Simulation summary

Within LDA, K₃TlF₄ in Pm3̄m, no. 221 is found to have an electron band mass of 0.63 m0. Within r2SCAN, Ga4Ge2TeSe in I-4 is found to have an electron band mass of 0.05 m0. Zn₂HgPI₃ in Pm, no. 6 was studied in LDA, where its electron band mass equals 0.18 m0. ordered BeCd₀.₅Zn₀.₅S₂ in P3m1, no. 156 was studied in HSE06, where its electron band mass equals 0.33 m0.